First-principles data

- amorphous SiO₂ with 4.1 OH/nm², band of the O-H stretch of hydrogen-bonded OH bonded to Mo and Si (one mode per cell) at the reacting site before the step O-H* + O-MoCl4* → (O)2MoCl3* + HCl (earlier: MoCl5 binds at O-H and loses Cl as HCl), computational cell 1.5 nm² in area: r2SCAN+rVV10 (remark: such values missed their lab check in r2SCAN+rVV10; one small patch, and a learned potential made the glass) harmonic wavenumber 3277 cm-1, harmonic wavenumber with D in place of H 2388 cm-1
- Co(0001) (clean), band of the antisymmetric C-H stretch of CH3 bonded to C (2 modes per cell) at the reacting site after the step EtSH → SEt* + H* (EtSH dissociates at a bond to H), computational cell 0.8 nm² in area: r2SCAN+rVV10 (remark: such values missed their lab check in r2SCAN+rVV10; the product may have lower forms) harmonic wavenumber (intensity-weighted mean) 3077 cm-1, anharmonic wavenumber (Morse estimate) 2943 cm-1, harmonic wavenumber with D in place of H 2279 cm-1
- (0001)-oriented β-Si₃N₄ with 6.0 NH₂ and 6.0 NH surface species per nm², band of the N-H stretch of hydrogen-bonded NH2 bonded to two Si (the higher in wavenumber of 2 such; one mode per cell) at the reacting site before the step N-MoF5* + NH3 → N-MoF4(NH2)* + HF (earlier: MoF6 binds at N-H and loses F as HF; one surface proton had also moved), computational cell 1.5 nm² in area: r2SCAN+rVV10 (remark: such values missed their lab check in r2SCAN+rVV10) harmonic wavenumber 3002 cm-1, harmonic wavenumber with D in place of H 2193 cm-1
- otherwise H-covered Ge(110), band of the Si-H stretch of SiH3 bonded to Si (2 modes per cell) at the reacting site after the step Si2H6(g) → Si2H5* + H* (at two bonded surface atoms (bare Ge and bare Ge)), 1.4 nm² cell: rev-vdW-DF2 (remark: the product may have lower forms) harmonic wavenumber (intensity-weighted mean) 2129 cm-1
- amorphous HfO2 with 6.7 OH per nm², band of the O-H stretch of OH bonded to two Hf (the highest in wavenumber of 3 such; one mode per cell), 1.2 nm² cell: r2SCAN+rVV10 (remark: such values missed their lab check in r2SCAN+rVV10; one small patch, and a learned potential made the glass) harmonic wavenumber 3855 cm-1, anharmonic wavenumber (Morse estimate) 3668 cm-1, harmonic wavenumber with D in place of H 2807 cm-1
- theta-Al2O3 (C2/m), vacancy of O next to interstitial H, charge -1, at a 3-fold site of O, Cs symmetry, local vibrational mode: the highest of 3, an asymmetric Al-H-Al stretch: PBEsol at r2SCAN's lattice harmonic wavenumber 2038 cm-1
- otherwise clean Si(001)-2×1, band of the antisymmetric Si-H stretch of SiH2 bonded to two Si (one mode per cell) at the reacting site before the step SiH2* → Si* + H2(g) (bridging the two atoms of one dimer (Si and Si)), 2.4 nm² cell: r2SCAN+rVV10 harmonic wavenumber 2227 cm-1, anharmonic wavenumber (Morse estimate) 2149 cm-1, harmonic wavenumber with D in place of H 1612 cm-1
- InGaZnO₄ (P2/m), nearest-neighbor Si_Ga–Al_Ga pair, Ga and Zn ordered in rows, charge +1, C1 but nearly Cs symmetry, local vibrational mode: the 4th highest of 6: DFT (r2SCAN) (remark: its lab check passed, but had no case like this) harmonic wavenumber 795 cm-1, harmonic wavenumber (³⁰Si in place of ²⁸Si at the defect's Si) 793 cm-1
- Ru(0001) (clean), band of the antisymmetric Ru-O stretch of O bonded to C and three Ru (mixed with the skeletal bend at Ru bonded to O and 9 Ru; 2 modes per cell) at the reacting site before the step OMe* + H* → MeOH (earlier: MeOH dissociates at a bond to H), computational cell 1.0 nm² in area: rev-vdW-DF2 (remark: such values missed their lab check in r2SCAN+rVV10) harmonic wavenumber (intensity-weighted mean) 327 cm-1
- 4H-SiC, nearest-neighbor Sc_Si–C_Si pair, 4H polytype, charge 0, Cs symmetry, local vibrational mode: the highest of 4, mainly a stretch of C-C: DFT (r2SCAN) harmonic wavenumber 1254 cm-1, harmonic wavenumber (¹³C in place of ¹²C at the defect's C) 1228 cm-1, harmonic wavenumber (¹³C in place of ¹²C at a C 1.42 Å from the defect's C) 1233 cm-1
- NH₂/H-terminated AlN(10-10) (one NH₂ on each surface Al, one H on each surface N), band of the antisymmetric C-H stretch of CH3 bonded to N (the lower in wavenumber of 2 such; one mode per cell) at the reacting site after the step N-H* + Hf(NEtMe)4 → N-Hf(NEtMe)3* + HNEtMe, computational cell 0.9 nm² in area: rev-vdW-DF2 (remark: the product may have lower forms) harmonic wavenumber 2870 cm-1